Simulation summary

With DFT-LDA, we obtain for AgGaSeS (I2<sub>1</sub>2<sub>1</sub>2<sub>1</sub>, No. 24) an energy of mixing from AgGaS2 and AgGaSe2 in the I-42d structure of 4.061 meV/atom.